Simulation summary

Compound & Symmetry & Theory & Remark & ε(0) & experimental value \\
\hline
V7S8 & P-1, triclinic & PBEsol+U & - & 20.3 & - \\
1T-SnSe2 & P-3m1, trigonal & r²SCAN and r²SCAN+rVV10 & - & 16.6 & static permittivity = 23.2 (in the basal plane, infrared reflectivity) \\
MgMnB2O5 & P-1 & r²SCAN+U and HSE06 & - & 8.2 & - \\
CoSeO3·H2O & P2_1/c, monoclinic & r²SCAN+U+rVV10 and HSE06 & - & 6.2 & - \\
BiCsSiS4 & P2_1/c, monoclinic & r²SCAN and r²SCAN+rVV10 & - & 16.9 & - \\
SnGaInO5 & P2/m, monoclinic & r2SCAN & - & 9.8 & - \\
InCdPS & R3m, rhombohedral & r²SCAN and r²SCAN+rVV10 & - & 10.7 & - \\
GaF3 & Cmcm, orthorhombic & r2SCAN & - & 5.2 & - \\
Al2SnB2O6F2 & I4_1/amd, tetragonal & r2SCAN & - & 5.5 & - \\
CrAsS & P213 & r²SCAN and HSE06 & - & 13.4 & - \\
RhGdSr3O6 & R-3c, rhombohedral & r²SCAN and HSE06 & - & 13.7 & - \\
NiZnMg30O32 & P4/mmm, tetragonal & r²SCAN+U and HSE06 & - & 10.0 & - \\
CuY3GeS7 & P6_3, hexagonal & r2SCAN & - & 15.2 & - \\
columbite Nb2CoO6 & - & r²SCAN+U and HSE06 & - & 23.9 & static permittivity = 20.5 (ceramic, microwave frequency) \\
Sr3Li4Si2N6 & C2/m, monoclinic & r2SCAN & - & 20.9 & - \\
Hg4OF6 & P63mc & r2SCAN & - & 16.0 & - \\
Mn2MgF6 & P4_2/mnm, tetragonal & r²SCAN+U and HSE06 & - & 6.5 & - \\
Gd2ZnS2O14Te2 & P-1, triclinic & r²SCAN and HSE06 & - & 9.2 & - \\
TiAg2CaS4 & I-42m, tetragonal & r2SCAN & - & 10.3 & - \\
In2Cs3Br9 & P6_3/mmc, hexagonal & r²SCAN and r²SCAN+rVV10 & - & 6.6 & - \\
AuAgBaGeSe4 & C2, monoclinic & r²SCAN and r²SCAN+rVV10 & - & 12.5 & - \\
BaAgSe2O6 & C2/c, monoclinic & r²SCAN and HSE06 & - & 8.1 & - \\
V2BaO5 & Pmmn, orthorhombic & r²SCAN+U and HSE06 & - & 9.5 & - \\
CrAlF5 & Immm, orthorhombic & r²SCAN+U and HSE06 & has imaginary modes & 5.6 & - \\